{"formula": "PtAu3", "sg": "C2/m", "xc": "DFT-r2SCAN", "remark": "metallic, and in good metals electrons carry most of the heat", "bulk over shear modulus": 7.15, "longitudinal sound speed [km/s]": 3.32, "transverse sound speed [km/s]": 1.14, "mean sound speed [km/s]": 1.30, "Debye temperature [K]": 150, "minimum lattice thermal conductivity [W/(m K)]": 0.47}